| formula | space group | functional | result |
|---|---|---|---|
| CrNi5 | P4/mmm, #123 | r²SCAN | lattice parameter a 2.451 Å; c-axis lattice parameter 10.61 Å; crystallographic density Dx 9.002 g cm⁻³; average nearest-neighbor distance ⟨dNN⟩ 2.450 Å; minimum nearest-neighbour distance 2.449 Å |
| Zr2InN | P63/mmc | TPSS | density of states within about 0.4 eV of the Fermi energy 0.407 states/eV per atom |